Simulation summary

AuSn4Te5 (I4/mmm) by r2SCAN+rVV10 -> Au 5d contribution to N(EF) in states per eV per Au atom 0.33, Sn 5s contribution to N(EF) in states per eV per Sn atom 0.10, Sn 5p contribution to N(EF) in states per eV per Sn atom 0.15, Te 5s contribution to N(EF) in states per eV per Te atom 0.017, Te 5p contribution to N(EF) in states per eV per Te atom 0.36